Simulation summary

Q: What does r2SCAN+rVV10 give for hexagonal Ca3La2Sn3 in No. 193?
A: The net moment is 0.0 μB per atom.

Q: What does DFT-r2SCAN give for monoclinic NbVS2 in No. 11 (treated as non-magnetic)?
A: The volume is 15 Å³ per atom.

Q: What does r2SCAN+U give for tetragonal NiNb2O6 in No. 136 (remark: the magnetic order is undecided)?
A: The net moment is 0.2 μB per atom.

Q: What does an optimally tuned hybrid (PBE-based) give for K2Sr2NF3 in R-3m?
A: The tuned share of exact exchange at short range is 16.4 % and the spread of the Wannier function that it's tuned on is 2.39 Å².

Q: What does r2SCAN+U give for rhombohedral NaVF3 in No. 161?
A: The largest altermagnetic splitting is 0.01 eV and the lead of the best altermagnetic order over the best other is 1.5 meV per magnetic atom.

Task: estimate the DFT-HSE06 result for orthorhombic Rb2Se3 in No. 36.
Answer: calculated band gap 1.6 eV

Q: What does r2SCAN+U give for VCl4 in P21/c (remark: the magnetic order is undecided)?
A: The net moment is 0.2 μB per atom.

Task: estimate the DFT-r2SCAN result for tetragonal SrNi4Si4 in No. 87.
Answer: calculated band gap 0.0 eV